CoNaO4V (No. 63) by r2SCAN meta-GGA → largest single-site spin moment (m_max) 2.670 μB
CoNb6Zn6 (No. 166) by DFT (PBE) → largest single-site spin moment (m_max) 1.190 μB
Ba2Co2CuO5 (No. 71) by r2SCAN meta-GGA → largest single-site spin moment (m_max) 2.490 μB
FeCr2O4 (Fd-3m), +2% biaxial strain in the (001) plane by DFT (PBEsol) → largest single-site spin moment (m_max) 3.050 μB, strain energy 6.164 meV per atom, average of the two in-plane principal stresses (tension taken as positive) 4.785 GPa
manganese monotelluride (MnTe) (No. 63), biaxially strained by +4.5% in the (001) plane by HSE06 hybrid DFT → largest single-site spin moment (m_max) 4.368 μB [experiment: unstrained MnTe (NiAs type, P63/mmc): ordered moment 5 μB (for Mn)]
H3MnNa (No. 221), biaxially strained by -1.5% in the (111) plane by DFT (PBE) (remark: not the ground state) → largest single-site spin moment (m_max) 3.655 μB
FeCo2 (P-6m2), at 8 GPa by DFT (PBEsol) (remark: doubtful: a reported test of magnetic order or of stability may not show what is said of it) → largest single-site spin moment (m_max) 1.552 μB
AgC10Gd2 (No. 65) by PBE+U → largest single-site spin moment (m_max) 6.880 μB
nickel monoxide (NiO) (No. 166) by LAK → largest single-site spin moment (m_max) 1.585 μB [experiment: ordered moment 2 μB (rhombohedral, for Ni, neutron diffraction)]
CaCoO2 (P4/mmm) by HSEsol → largest single-site spin moment (m_max) 2.232 μB
HfO8Ti2W (No. 115) by DFT (PBE) → largest single-site spin moment (m_max) 0.567 μB
vanadium trichloride (VCl3), two-dimensional (2D) nanosheet, ε_biax = +2.4% in plane by r2SCAN meta-GGA → largest single-site spin moment (m_max) 1.912 μB
Cr2Eu2MoSi4 (No. 14) by PBE+U → largest single-site spin moment (m_max) 6.680 μB
O8TaTiV2 (No. 8) by LDA+U → largest single-site spin moment (m_max) 1.725 μB
AlF5Ni (No. 12), biaxially strained by +1.6% in the (001) plane by r2SCAN meta-GGA → largest single-site spin moment (m_max) 1.803 μB
F12Fe3Rb2Zr (No. 12) by r2SCAN meta-GGA → largest single-site spin moment (m_max) 3.700 μB